DFT results

| crystal | symmetry | case | functional | remark | energy of substitution [eV] |
|---|---|---|---|---|---|
| ordered In₀.₇₅Ga₀.₂₅Te₀.₅Se₀.₅ | P3m1 | Te-site Sb (SbTe) (site 1 of 2), 1 in every 8 substituted | PET-OMat-S+D3(BJ) (machine-learned potential) | - | 1.25 |
| ordered AlP₀.₅As₀.₅ | R3m | Al-site Sn (SnAl) (next to 1 As and 3 P), 1 in every 14 substituted | GGA-PBEsol | - | 1.80 |
| Ta₂NbN₃ | P-62m | Nb-site Bi (BiNb), 1 in every 6 substituted | GGA-PBE | doubtful: it includes the strain energy of another functional's geometry | 7.68 |
| CoNi₃Si₈ | Pmmm | Si-site Sb (SbSi) (next to 4 Ni), 1 in every 16 substituted | GGA-PBEsol | - | 2.01 |
| NiFe | R-3m | Al substituting for Ni, 1 in 16 | GGA-PBEsol | - | -0.92 |
| ordered InAl₀.₅Ga₀.₅O₃ | R3 | Al-site Pb (PbAl), 1 in every 4 substituted | GGA-PBE | - | 6.41 |
| ScCd₃ | P6₃/mmc | Sc-site Ta (TaSc), 1 in every 6 substituted | GGA-PBE | - | 2.41 |
| Mg₃Zn₂CdO₆ | P31m | Zn-site Cu (CuZn), 1 in every 6 substituted | PET-OMat-S (machine-learned potential) | - | 2.56 |
| lanthanum hexaboride (LaB₆) | Pm-3m | B-site N (NB), 1 in every 24 substituted | WC | doubtful: it includes the strain energy of another functional's geometry | 1.86 |
| ordered CsNaTe₀.₅S₀.₅ | P4mm | S-site As (AsS), 1 in every 4 substituted | PET-OMat-S (machine-learned potential) | - | 2.49 |
| ordered Zr₀.₇₅Ti₀.₂₅PtSi | Pm | Pt-site Pd (PdPt) (site 4 of 4), 1 in every 8 substituted | r2SCAN meta-GGA | - | 0.54 |
| AgCrSSe | R3m | Sb substituting for Se, 1 in 7 | GGA-PBE | - | 1.55 |
| SnGe2SeTe2 | P3m1 | As substituting for Se, 1 in 4 | PET-OMAD-S (machine-learned potential) | - | 0.73 |
| TiPt3Si4 | Pm | As substituting for Si (site 1 of 4), 1 in 16 | GGA-PBE | - | 0.43 |
| Li₃TlTe₃ | Pm-3m | Tl-site Cd (CdTl), 1 in every 4 substituted | GGA-PBEsol | doubtful | -0.16 |
| ordered AlAs₀.₅Sb₀.₅ | R3m | Sb-site Ge (GeSb), 1 in every 7 substituted | PET-OMAD-S (machine-learned potential) | - | 0.63 |